Simulation summary

## tetragonal Sc2ZnGeN4 [I-42m]
PET-OMat-S (machine-learned potential) results
volume: 13 Å³ per atom

## tetragonal NbIr2Ge2 [I4/mmm]
r2SCAN results
volume: 16 Å³ per atom

## tetragonal RhCoHf2 [P4/mmm]
r2SCAN-L results
volume: 16 Å³ per atom

## tetragonal AgBGeO4 [I-4]
PBEsol results
volume: 12 Å³ per atom

## cubic Cu2LuMg [Fm-3m]
r2SCAN results
volume: 17 Å³ per atom

## cubic NiIrBa2O6 [Fm-3m]
mBEEF results
volume: 13 Å³ per atom

## rhombohedral CaGe2P2 [R-3m]
rev-vdW-DF2 results
volume: 21 Å³ per atom

## hexagonal Hf3C2Sb [P63/mmc], (0001) plane strained biaxially by +0.75%
r2SCAN results
volume: 16 Å³ per atom